{"formula": "a-InGaZnO4", "case": "O atom (bonded to 2 Ga and 1 Zn; 3.82 Å from the defect) at an O vacancy (charge 0; the missing O was bonded to 2 Ga and 1 Zn; nearest metals Ga at 1.6 Å, Ga at 1.6 Å, Zn at 2.0 Å, Zn at 3.8 Å and In at 3.8 Å)", "xc": "r²SCAN", "remark": "such values missed their lab check; a learned potential made the glass", "electric quadrupole coupling constant C_Q of the O-17 nucleus [MHz]": 4.16, "quadrupole asymmetry parameter η": 0.81}